LaAg2In in Fm-3m by LDA (VWN) -> electronic DOS in a window of about ±0.4 eV centered on the Fermi energy 0.470 states/eV per atom
half-Heusler BiPdSc in F4̄3m, no. 216 by r2SCAN -> minimum optical phonon frequency ω_min at the Γ point (imaginary modes negative) 148.0 cm⁻¹, direction-averaged lattice contribution to the thermal conductivity at 300 K 9.005 W m-1 K-1, κl,avg (300 K, no isotope scattering) 9.083 W m-1 K-1
Pt₁₀RhIr in I4/mmm, no. 139, P = 4.5 GPa by HSE06 -> atomic volume 15 Å³ per atom
AlCuPdRh in F4̄3m, no. 216, P = 12 GPa by optB88-vdW -> minimum optical phonon frequency ω_min at the Γ point (imaginary modes negative) 190.4 cm⁻¹
Bi₃RbCs₂Te₂SSe₃ in P1, no. 1 by LDA -> CBM effective mass 0.16 m0
ScMo5 in P4/mmm by PET-MAD-S 1.6 (machine-learned potential) -> minimum optical phonon frequency ω_min at the Γ point (imaginary modes negative) 98.47 cm⁻¹
tetragonal SiS2 in I-42d, +1.5% uniaxial strain along [110] by HSE06 -> calculated Eg 4.3 eV
CsAsSTe in R3m, no. 160 by r2SCAN (remark: doubtful) -> hole effective mass (harmonic mean over directions) 0.523 m0